First-principles data

At the TASK level, TiSiC2 (No. 186) shows a calculated energy gap of 1.45 eV.
At the HSE level, HfMnCl6 (No. 148) shows a calculated energy gap of 4.52 eV.
According to LAK, CaIr2SiPb (I4mm) has a calculated energy gap of 0.00 eV.
At the DD-r2SCANH level, BiCaF5 (No. 15) shows a calculated energy gap of 7.91 eV.
As measured, unstrained InAs0.4Sb0.6 (alloy, F-43m) has an optical gap of 0.1 eV (298 K, approximate composition of gap minimum; may be raised by Moss-Burstein shift, optical absorption). According to GGA-PBEsol, In5As2Sb3 (No. 160) (under biaxial strain of +1.5% in the (11-20) plane) has a calculated energy gap of 0.00 eV.
At the MS-B86bl level, SnSiGe2 (No. 31) shows a calculated energy gap of 0.34 eV.
According to HSE, NiK2Br5 (No. 107) has a calculated energy gap of 0.93 eV.
Experimentally, unstrained Mo2N (phase not stated) has a band gap of 0 eV (a metal, no gap). According to GGA-PBEsol, Mo2N (P-31m) (on the lattice of Nb2N) has a calculated energy gap of 0.00 eV.